DFT results

wurtzite aluminum nitride (P6$_3$mc), Mg–B complex (MgAl–BAl), charge 0, spin 1/2, about Cs symmetry, nucleus: N with 3 Al at 1.89 to 1.90 Å, with the most spin | HSE | principal ¹⁴N hyperfine value (smallest in size) -12.2 MHz | principal ¹⁴N hyperfine value (middle in size) -12.3 MHz | principal ¹⁴N hyperfine value (largest in size) 99.4 MHz | core-polarization part of the isotropic ¹⁴N hyperfine coupling -36.8 MHz
sinoite (disilicon dinitride oxide), Al–Al complex (AlSi–AlSi), charge -1, spin 1/2, about C1 symmetry, nucleus: N with 2 Si at 1.68 to 1.70 Å and 1 Al at 1.82 Å, 2.85 Å from the atom with the most spin | HSE | principal ¹⁴N hyperfine value (smallest in size) 3.97 MHz | principal ¹⁴N hyperfine value (middle in size) 4.11 MHz | principal ¹⁴N hyperfine value (largest in size) 10.0 MHz | core-polarization part of the isotropic ¹⁴N hyperfine coupling -1.80 MHz
wurtzite gallium(III) nitride, Li–As complex (LiGa–AsN), charge -1, spin 1/2, about C3v symmetry, nucleus: N with 4 Ga at 1.94 to 1.96 Å, 3.46 Å from the atom with the most spin, mean of 3 alike | HSE | principal ¹⁴N hyperfine value (smallest in size) 4.22 MHz | principal ¹⁴N hyperfine value (middle in size) 4.27 MHz | principal ¹⁴N hyperfine value (largest in size) 9.54 MHz | core-polarization part of the isotropic ¹⁴N hyperfine coupling -1.67 MHz
hexagonal boron nitride, vacancy–Si complex (VB–SiB), at the measured lattice, charge -3, spin 1/2, about C1 symmetry, nucleus: N with 3 B at 1.44 to 1.47 Å, 3.27 Å from the atom with the most spin | HSE | principal ¹⁴N hyperfine value (smallest in size) 4.80 MHz | principal ¹⁴N hyperfine value (middle in size) 4.87 MHz | principal ¹⁴N hyperfine value (largest in size) 8.70 MHz | core-polarization part of the isotropic ¹⁴N hyperfine coupling -1.01 MHz